Calculated properties

crystal & space group & method & energy relative to the composition-weighted average of In$_2$Al$_2$NAs$_3$ and In$_2$Al$_2$NP$_3$ in their Amm2 forms [meV/atom] \\
\hline
In4Al4N2AsP5 & Imm2 & r2SCAN meta-GGA & 4.161 \\